Computed values

r2SCAN run on orthorhombic ZrRhGa2 (space group Cmcm, no. 63) finished: mean Bader atomic volume of zirconium = 14.6 Å^3, mean Bader atomic volume of rhodium = 19.9 Å^3, mean Bader atomic volume of gallium = 15.6 Å^3
r2SCAN+rVV10 run on Na2LaCeSe4 (space group P2/m) finished: mean Bader atomic volume of sodium = 9.9 Å^3, mean Bader atomic volume of lanthanum = 21.9 Å^3, mean Bader atomic volume of cerium = 21.3 Å^3, mean Bader atomic volume of selenium = 39.7 Å^3
r2SCAN+rVV10 run on K2InSb (space group Pbcm) finished: mean Bader atomic volume of potassium = 23.7 Å^3, mean Bader atomic volume of indium = 38.6 Å^3, mean Bader atomic volume of antimony = 53.3 Å^3
r2SCAN run on hexagonal BaSrPd4Ge2 (space group P-6m2, no. 187) finished: mean Bader atomic volume of barium = 28.1 Å^3, mean Bader atomic volume of strontium = 20.0 Å^3, mean Bader atomic volume of palladium = 22.4 Å^3, mean Bader atomic volume of germanium = 21.6 Å^3
r2SCAN run on orthorhombic EuAg5In (space group Pnma, no. 62) finished: mean Bader atomic volume of europium = 20.9 Å^3, mean Bader atomic volume of silver = 20.5 Å^3, mean Bader atomic volume of indium = 22.9 Å^3
r2SCAN run on wurtzite-stannite Cu2ZnSiSe4 finished: mean Bader atomic volume of copper = 15.1 Å^3, mean Bader atomic volume of zinc = 14.6 Å^3, mean Bader atomic volume of silicon = 9.3 Å^3, mean Bader atomic volume of selenium = 28.7 Å^3
r2SCAN+rVV10 run on C34H20F4O2 (space group P-1) finished: mean Bader atomic volume of carbon = 10.2 Å^3, mean Bader atomic volume of hydrogen = 6.3 Å^3, mean Bader atomic volume of oxygen = 12.1 Å^3, mean Bader atomic volume of fluorine = 16.1 Å^3
r2SCAN run on hexagonal EuPd3Al2 (space group P6/mmm, no. 191) finished: mean Bader atomic volume of europium = 20.0 Å^3, mean Bader atomic volume of palladium = 23.9 Å^3, mean Bader atomic volume of aluminum = 8.4 Å^3